A freestanding sheet of ordered PbS$_{0.5}$Se$_{0.5}$ was studied in PBEsol (remark: doubtful), where its electron affinity equals 3.06 eV.